First-principles data

- ZrTa2NbN4 (space group No. 99): PBEsol DOS near E_F (about ±0.4 eV) 0.380 states/eV per atom
- VPt12Zn3 (space group P4/mmm), Ni substituting for Pt (site 2 of 5), 8.33% Ni: WC DOS near E_F (about ±0.4 eV) 0.859 states/eV per atom
- hexagonal Nb5Ge3, neutral missing Nb atom (8-fold site), supercell of 32 atoms: LDA DOS near E_F (about ±0.4 eV) 0.691 states/eV per atom
- Ag2TcBr6, Mg replacing Ag in a sheet, 1 of 8 replaced: HSE06 (remark: doubtful: the cells may differ in a second way, such as a distortion that only some of them made, so their differences needn't come from the stated change) DOS near E_F (about ±0.4 eV) 0.409 states/eV per atom
- InSb-IV (space group Cmcm), Si substituting for In (site 1 of 2), 1 in 12: PBEsol DOS near E_F (about ±0.4 eV) 0.428 states/eV per atom
- Mg2YSi2 (space group No. 123), neutral missing Y atom, supercell of 30 atoms: vdW-DF3-opt2 DOS near E_F (about ±0.4 eV) 0.318 states/eV per atom
- LaPd4Zn (space group Cmmm), neutral Zn vacancy, 36-atom cell: r2SCAN+SOC DOS near E_F (about ±0.4 eV) 0.377 states/eV per atom
- alpha-Ta2C, Bi replacing Ta, 1 of 18 replaced: r2SCAN-L DOS near E_F (about ±0.4 eV) 0.299 states/eV per atom
- TiNbGa6 (space group No. 123), Si replacing Ga (next to 8 Ga and 4 Nb), 1 of 24 replaced: r2SCAN DOS near E_F (about ±0.4 eV) 0.231 states/eV per atom
- NbCrN (space group No. 129), Co replacing Cr, 1 of 8 replaced: vdW-DF2 DOS near E_F (about ±0.4 eV) 0.513 states/eV per atom, spin polarization near E_F 3.33 %, net magnetic moment of the simulation cell (spin only) 2.261 μB, largest local spin magnetic moment μ_spin 1.325 μB
- In2GaAs2Sb (space group C2/m): HSE06 DOS near E_F (about ±0.4 eV) 0.382 states/eV per atom
- Mg3RhAg2 (space group No. 123), Au replacing Mg (13-fold site), 1 of 12 replaced: r2SCAN+rVV10 DOS near E_F (about ±0.4 eV) 0.302 states/eV per atom
- Sc3Ru2IrAl3 (space group No. 189), neutral missing Ru atom, supercell of 27 atoms: HISS DOS near E_F (about ±0.4 eV) 0.473 states/eV per atom
- Mg2InCuAl3Ge2 (space group Amm2): r2SCAN DOS near E_F (about ±0.4 eV) 0.294 states/eV per atom, mixing energy relative to Mg3CuAl3Ge2 and In3CuAl3Ge2 in the P-62m structure 17.76 meV per atom
- PdPt5B4 (space group No. 5): HSE06 DOS near E_F (about ±0.4 eV) 0.107 states/eV per atom, mixing energy relative to Pt3B2 and Pd3B2 in the R-3c structure -11.94 meV per atom
- Nb2AlC MAX phase (space group No. 194), Pt replacing Al, 1 of 8 replaced: HSE06 DOS near E_F (about ±0.4 eV) 0.327 states/eV per atom
- SrLaCoH6 (space group F-43m), neutral La interstitial, 36-atom cell: rev-vdW-DF2 DOS near E_F (about ±0.4 eV) 0.386 states/eV per atom, spin polarization near E_F 0.67 %, largest local spin magnetic moment μ_spin 0.853 μB
- WPO5 (space group No. 15), As replacing O (site 2 of 3), 1 of 20 replaced: PBEsol DOS near E_F (about ±0.4 eV) 0.371 states/eV per atom
- TiSiNbGe3 (space group C2): r2SCAN DOS near E_F (about ±0.4 eV) 0.321 states/eV per atom
- Ca6As3O2 (space group Fmmm), P substituting for As (8-fold site), 1 in 9: PBEsol DOS near E_F (about ±0.4 eV) 0.491 states/eV per atom
- CrTa2NbC4 (space group No. 160), Sn replacing Nb, 1 of 4 replaced: HSE12s DOS near E_F (about ±0.4 eV) 0.205 states/eV per atom, spin polarization near E_F -4.57 %, net magnetic moment of the simulation cell (spin only) 10.74 μB, largest local spin magnetic moment μ_spin 2.690 μB
- FeIr4Co3 (space group No. 12): LDA DOS near E_F (about ±0.4 eV) 1.476 states/eV per atom, spin polarization near E_F 0.81 %, largest local spin magnetic moment μ_spin 2.370 μB
- TaMn2S6 (space group No. 12): r2SCAN DOS near E_F (about ±0.4 eV) 0.418 states/eV per atom, spin polarization near E_F -23.36 %, largest local spin magnetic moment μ_spin 2.841 μB
- ScVF6 (space group Fm-3m), neutral Sc-on-V antisite, 32-atom cell: TM (remark: doubtful: the cells may be in different spin or electronic states, so their differences needn't come from the stated change) DOS near E_F (about ±0.4 eV) 0.329 states/eV per atom
- Ta2WMo2Si3 (space group No. 15), neutral missing Si atom (next to 4 Mo, 2 Si and 4 Ta), supercell of 32 atoms: r2SCAN+D3(BJ)+SOC DOS near E_F (about ±0.4 eV) 0.511 states/eV per atom
- Rh3Ga5 (space group P-1), Ge substituting for Ga (site 3 of 5), 1 in 20: r2SCAN+SOC DOS near E_F (about ±0.4 eV) 0.290 states/eV per atom
- Ca2Zn2SiGe (space group P-6m2), neutral Ge vacancy, 24-atom cell: HISS DOS near E_F (about ±0.4 eV) 0.258 states/eV per atom
- Co4Pt5 (space group No. 139): r2SCAN DOS near E_F (about ±0.4 eV) 0.759 states/eV per atom, spin polarization near E_F -54.81 %, largest local spin magnetic moment μ_spin 2.164 μB
- Sc4Pt2NiZn (space group No. 166), Zr replacing Sc (14-fold site), 1 of 16 replaced: r2SCAN+SOC DOS near E_F (about ±0.4 eV) 0.629 states/eV per atom
- In8Al8S15I (space group No. 8): LDA DOS near E_F (about ±0.4 eV) 0.056 states/eV per atom
- Ru2Al3 (space group I4/mmm), Mo substituting for Al (next to 6 Al and 8 Ru), 1 in 15: LDA DOS near E_F (about ±0.4 eV) 0.263 states/eV per atom
- TiNi4Cu (space group F-43m): vdW-DF-C09 DOS near E_F (about ±0.4 eV) 0.746 states/eV per atom